First-principles data

At the PBEsol on r²SCAN+rVV10 geometries level, the W/o-Hf<sub>0.5</sub>Zr<sub>0.5</sub>O<sub>2</sub>/W stack in short circuit ((001)-oriented Pca2_1 film, (110)-oriented metal) (8 cation layers, chemically ordered alloy, -1% biaxial epitaxial strain, body-centered cubic W strained into lattice match with the film, sharp-interface monodomain model, P relative to Fm-3m fluorite) (remark: the same calculation in HSE06 missed its lab check) shows an n-type SBH (polarization away from the interface) of 1.42 eV, an electron barrier height for polarization directed toward the interface of 1.61 eV, a hole injection barrier at the electrode from which the polarization points away of 2.64 eV and a hole Schottky barrier height with polarization pointing toward the interface of 2.45 eV.
According to LAK, Ba1 Ir2 Si2 (P2<sub>1</sub>/c) (r²SCAN geometry, b < c < a setting) has a product of bulk resistivity and electron mean free path ρ<sub>0λ</sub> (constant λ, conductivity averaged over directions) of 36.4 ×10⁻¹⁶ Ω m².
At the transition-state theory on optB88-vdW//r²SCAN+rVV10 level, the reaction O-[C6H15Si]* + HfCp(NMe2)3 → O-Hf(C5H5)(NMe2)2* + [C6H15Si]NMe2 (HfCp(NMe2)3 = (cyclopentadienyl)tris(dimethylamido)hafnium) at a full inhibitor layer of butyl(dimethylamino)dimethylsilane (bound by SiMe2(nBu)(NMe2) + H* → SiC6H15* + C2H7N; 2.5 per nm²) on amorphous HfO<sub>2</sub> with 6.7×10¹⁴ OH/cm² (surface cell area 1.19 nm², p = 10 Pa) (remark: not checked against measurements; from a constrained structure, not a true saddle; one patch of a glass that a learned potential made; with estimated vibrations) shows an Arrhenius E<sub>a</sub> of the reaction from the adsorbed state at 250 °C of 4.47 eV, a log10 k<sub>fwd</sub> (k<sub>fwd</sub> in s⁻¹, adsorbed reactant) at 250 °C of -35.0 and a log10 of the reactive uptake coefficient at 250 °C of -44.9.
According to PBE0-D3(BJ)//ωB97X-D3(BJ), the gas-phase dissociative electron attachment e⁻ + Si(vinyl)F → SiF⁻ + C2H3 (remark: not checked against measurements) has a thermochemical onset at 0 K of 2.62 eV.
According to PBE0-D3(BJ)/SMD//B3LYP-D4 with no outer waters, the aqueous equilibrium [Co(H2O)6]³⁺ + C6H5O7³⁻ ⇌ [Co(C6H5O7)(H2O)3] + 3 H2O (ligand, in any protonation state: citrate) (remark: the same calculation in ωB97M-V/SMD missed its lab check; the method's mean absolute error on like measurements is 8.8 log units) has a log10 of the association constant at 25 °C of 47.8.
According to r²SCAN+rVV10//rev-vdW-DF2, PF3 adsorbed on Rh(111) precovered with 6.0 O per nm² (1.01 nm² cell) (remark: the same calculation in rev-vdW-DF2 missed its lab check on clean surfaces; the slab's lower magnetic state isn't used) has a ΔE<sub>ads</sub> (negative for stable adsorption) of -2.24 eV and a ΔE<sub>ads</sub> relative to the clean surface (positive = weaker adsorption) of 0.04 eV.
According to HISS, a-InGaZnO (In:Ga:Zn = 1:1:2) with one O atom replaced by F (O site originally coordinated by two Zn (1.92, 1.95 Å) and one In (2.11 Å), Fermi level at the CBM, referenced to ½F<sub>2</sub> and ½O<sub>2</sub>) (remark: a learned potential made the glass; not checked against measurements; one site in one model) has a defect formation energy E^f[X^q] for q = +1 of -0.67 eV.
At the r²SCAN+rVV10 + SOC level, Ru on Mo's site in free-standing monolayer 2H-MoTe2 (remark: such values missed their lab check) shows a (+/2+) level relative to the valence band maximum of -0.42 eV, a (+/2+) level's depth below the conduction band minimum of 1.45 eV, a Fermi-level position of the +2/+1 charge-state transition, with the vacuum level as zero of -5.36 eV, a (0/+) level relative to the valence band maximum of 0.26 eV, a (0/+) level's depth below the conduction band minimum of 0.78 eV and a Fermi-level position of the +1/0 charge-state transition, with the vacuum level as zero of -4.68 eV.
According to RPBE//rev-vdW-DF2, the CH<sub>3</sub>N(C)CH<sub>2</sub>C adsorbate on Ni(111) (remark: the same calculation in rev-vdW-DF2 missed its lab check) has a ΔE<sub>f</sub> (vs. CH<sub>4</sub>(g), NH<sub>3</sub>(g), H<sub>2</sub>(g)) of 5.96 eV.
At the ωB97M-V/C-PCM//B3LYP-D4 level, the aqueous cleavage of the Si-N bond of Si(OSiH3)(NH2)2-NHSiH3 (a cluster model of silicon oxynitride) by HF2⁻ (3 further explicit waters, etchant at 1 mol/L, associative path) (remark: this method missed its lab check) shows a Gibbs energy change ΔG for forming the prereaction complex from the separated reactants at 25 °C of 46.4 kJ mol⁻¹, a G<sub>rel</sub> of the 1st TS (forming Si–F bond, 25 °C, zero at separated reactants) of 58.6 kJ mol⁻¹, a Gibbs free energy of the first intermediate (adduct) relative to the separated reactants at 25 °C of -18.9 kJ mol⁻¹, a Gibbs free energy of the second intermediate (adduct) relative to the separated reactants at 25 °C of 63.2 kJ mol⁻¹, a ΔG(INT3, adduct) vs. separated reactants at 25 °C of 21.7 kJ mol⁻¹ and a Gibbs free energy of the fourth transition state (Si-N bond cleavage) relative to the separated reactants at 25 °C of 38.1 kJ mol⁻¹.
At the PBEsol + a Boltzmann size-effect model level, Cd3 In1 (Pm-3m) ((001) single crystal, in-plane transport perpendicular to [100], fully diffuse surface scattering (p = 0)) (remark: not checked against measurements; its bulk resistivity comes from a calculation that missed its lab check; the lattice has imaginary phonons at 295 K in one or more functionals) shows a square-wire resistivity at 295 K and 5 nm linewidth of 25.4 μΩ-cm, a square-wire resistivity at 295 K and 10 nm linewidth of 16.4 μΩ-cm and a square-wire resistivity at 295 K and 20 nm linewidth of 11.9 μΩ-cm.
At the rev-vdW-DF2//r²SCAN+rVV10 level, the reaction Zr(NMe2)4 → C8H23N4Zr* + H* (by C-H scission; Zr(NMe2)4 = tetrakis(dimethylamido)zirconium) at a full inhibitor layer of acetic acid (bound by AcOH → C2H3O2* + ½ H2; 7.4 per nm²) on clean (110) surface of tungsten (1.48 nm² supercell) (remark: not checked against measurements; the inhibitors move aside, over an unknown barrier) shows an E<sub>TS</sub> relative to the separated reactants of 2.39 eV, a reaction barrier from the adsorbed state of 2.90 eV, a change in transition-state energy due to the inhibitor (inhibited − uninhibited, most favorable site on each) of 5.60 eV and an energy of the adsorbed products relative to the separated reactants of 1.22 eV.
At the DFT (r2SCAN) level, Cd at the (10-12)[1-210] symmetric tilt grain boundary in hcp Ti (substituting for Ti 3.2 Å from the boundary plane, one solute atom per 0.81 nm²) (remark: this method missed its lab check; the host has moments that may be an artifact) shows a dopant or impurity segregation energy, bulk Ti substitutional site as zero (negative if trapped) of -0.13 eV.
At the r²SCAN with semicore states level, an In atom (bonded to 5 O at 2.07 to 2.23 Å) in a-InGaZnO<sub>4</sub> (low density, 4.75 g/cc) (undefected host, quenched structure no. 2) (remark: such values missed their lab check, which had only other elements; a learned potential made the glass; the sign means little, as η is near 1) shows a ¹¹⁵In C_Q of 227 MHz.
According to ωB97M-V//ωB97X-D3(BJ), the gas-phase dissociative ionization e⁻ + MoO2Cl(OEt) → MoO2(OEt) + Cl⁺ + 2 e⁻ (remark: not checked against measurements) has a thermochemical onset at 0 K of 17.19 eV.
At the HSE06 on r²SCAN geometries level, an O atom (of a hydroxyl; neighbours Zn at 2.03 Å (which has 5 O), In at 2.11 Å (6 O), Zn at 2.23 Å (6 O); H at 0.967 Å; 0.97 Å from the defect) at interstitial H (charge +1; as a hydroxyl; nearest metals Zn at 2.4 Å, In at 2.4 Å, Zn at 2.5 Å, Zn at 2.7 Å and Zn at 2.7 Å) in amorphous oxide with a metal composition of In:Ga:Zn = 1:3:2 (remark: such values missed their lab check; a learned potential made the glass) shows a ¹⁷O quadrupole coupling C_Q (eQV_zz/h) of -6.62 MHz and an asymmetry η<sub>Q</sub> of the quadrupole coupling tensor of 0.77.